Computed values

According to a search for surface states (r²SCAN), SrC2-II (C2/c, no. 15) (remark: may differ on a face or cut of like energy) has a theoretical in-gap extent of unoccupied surface states below the bulk CBM of 0.00 eV, a theoretical intrusion of filled surface bands into the bulk gap of 0.27 eV and a theoretical total extent of surface states into the band gap of 0.27 eV.
According to r2SCAN meta-GGA, tetragonal YGeO (101) (P4/nmm, no. 129) has a r²SCAN adsorption energy E_ads of molecularly adsorbed NH3 of -0.87 eV.
According to HSE06, as a correction to r²SCAN+rVV10, rhombohedral Mg9Zn2O10(OH)F (0001) (R-3m, no. 166) (against: CdTe) has an ionization energy I from DFT-HSE06 of 8.24 eV and an electron affinity (EA) from the HSE06 hybrid functional of 3.86 eV.
According to HSE06 hybrid DFT, orthorhombic Cr2Zr2SiO12 (Pbcn, no. 60) has a theoretical band gap E_g of 3.19 eV.
According to r2SCAN meta-GGA, orthorhombic Cu3Sb (Cmcm, no. 63) has a ΔE_f of 0.09 eV atom⁻¹. Experiment gives Cu3Sb (phase not stated) a formation enthalpy of -2.5 kcal/mol (298 K).
At the r²SCAN+rVV10 level, tetragonal Cd14TiSe16 (P-42m, no. 111) shows a mass per unit volume of 5.45 g/cm^3, a decomposition energy (negative if stable) of 31 meV atom⁻¹ and an E_coh of 2.90 eV atom⁻¹.
At the r2SCAN meta-GGA level, hexagonal ErNiIn (P-62m, no. 189) (remark: 4f levels left out) shows a theoretical band gap E_g of 0.00 eV.
At the r²SCAN+rVV10 level, trigonal Ge5Te2 (P-3m1, no. 164) shows a bulk elastic modulus of 56 GPa.
According to r²SCAN+rVV10, monoclinic Bi2MnSe4 (C2/m, no. 12) has a volume of 26.4 A^3/atom.
According to r2SCAN meta-GGA, rhombohedral Cs8NaLi3Ge12As4 (R3, no. 146) has a theoretical minimum direct band gap of 2.03 eV and a theoretical band gap with SOC of 2.00 eV.
According to r2SCAN meta-GGA, orthorhombic Li5MnN2 (Pmmm, no. 47) has a ΔE_f of -0.44 eV atom⁻¹.
According to HSE06 hybrid DFT, hexagonal Y2O3 (P-3m1, no. 164) has a theoretical minimum direct band gap of 6.03 eV. In the lab, Y2O3 (Ia-3) shows a band gap of 5.6 eV (approximate value).
At the r2SCAN meta-GGA level, K9Hg5TlTe5 (I-4) shows a modulus of rigidity of 10 GPa and an E of 24 GPa.
According to HSE06 hybrid DFT, monoclinic Ba4Hf3O8(O2)2 (C2/m, no. 12) has a theoretical band gap E_g of 4.35 eV.
At the r²SCAN+rVV10 level, rock-salt SnTe (Fm-3m) (no spin) shows a ΔE_f of -0.28 eV atom⁻¹. Experimentally, SnTe (Fm-3m) has a formation enthalpy of -59.4 kJ/mol.
According to r2SCAN meta-GGA, a neutral missing Pt atom (V_Pt) in L10 NiPt has a change in total cell magnetization due to one vacancy of -0.32 μ_B.
At the r2SCAN meta-GGA level, monoclinic LaMoSbO6 (P2_1/c, no. 14) shows a ΔE_f of -2.44 eV atom⁻¹.
According to r2SCAN meta-GGA, orthorhombic Zn2BeSe3 (Cmc2_1, no. 36) has a bulk elastic modulus of 69 GPa.
According to r2SCAN meta-GGA, orthorhombic MgSc6C2O6 (Fmmm, no. 69) has a mass per unit volume of 3.88 g/cm^3, a decomposition energy (negative if stable) of 48 meV atom⁻¹ and an E_coh of 6.66 eV atom⁻¹.
According to r²SCAN+D4, As2Te3 (Pnma) has a theoretical band gap E_g of 0.37 eV. In the lab, As2Te3 (amorphous) shows an optical gap of 0.83 eV (298 K, Tauc gap).
According to r²SCAN+rVV10, Ba5Ru2O9I2 (R-3m) has a mass per unit volume of 5.50 g/cm^3, a decomposition energy (negative if stable) of 24 meV atom⁻¹ and an E_coh of 5.25 eV atom⁻¹.
At the r²SCAN+rVV10 level, orthorhombic KCr2Te4 (Pmmn, no. 59) shows a mass per unit volume of 4.93 g/cm^3, a decomposition energy (negative if stable) of -5 meV atom⁻¹, an E_coh of 3.27 eV atom⁻¹ and a DOS at E_F of 0.23 per eV per atom.
At the DFT-LDA level, NiAlO2 (R-3m) shows a volume of 9.2 A^3/atom.
According to r2SCAN meta-GGA, orthorhombic W2NiRhB2 (Pmn2_1, no. 31) has a magnetic moment per atom of 0.00 μB per atom.
According to r2SCAN meta-GGA, rhombohedral SrLaAsTe (11-20) (R3m, no. 160) (remark: on (11−20), next to As, La and Sr) has a r2SCAN final-state (FS) energy of H2 split into neighbouring adsorbates of -0.35 eV.
At the RPBE level, WMoNi2P4 (Pmmn) (slab: large) shows a RPBE ΔE_ads(*C) of 2.06 eV.
At the r2SCAN meta-GGA level, trigonal Pt6Cu2Zn (0001) (P-31m, no. 162) shows an E_surf of 1.05 J/m^2.
At the r²SCAN+rVV10 level, PtSnTe (Pca21) shows a volume of 23.1 A^3/atom.
At the r²SCAN+rVV10 level, cubic Cd3BeTe4 (P-43m, no. 215) shows a volume of 31.2 A^3/atom.
At the r²SCAN+rVV10 level, triclinic Cs6TlPb5Br18 (-212) (P-1, no. 2) (remark: perhaps lowered by a distortion) shows an E_surf of 0.24 J/m^2.
According to r2SCAN meta-GGA, tetragonal HfTiNb2C4 (I-4m2, no. 119) has a volume of 11.3 A^3/atom.
According to r²SCAN+rVV10, trigonal SrBe2P2 (P-3m1, no. 164) has a magnetic moment per atom of 0.00 μB per atom.